Computed values

tetragonal BiCu3Ba2O6 [P4/mmm], (101) surface plane, slab thickness = 11.0 Å by HSE06 => computed E_gap 0.0 eV
TaMo2ReSe8 [Pmm2] by r2SCAN+D3(BJ) (remark: doubtful: the cells may be in different spin or electronic states, so their differences needn't come from the stated change) => DOS within ~0.4 eV of EF 0.397 states/eV per atom, VRH shear modulus G 35.08 GPa, isotropic Young's modulus in the Voigt–Reuss–Hill (VRH) scheme 85.48 GPa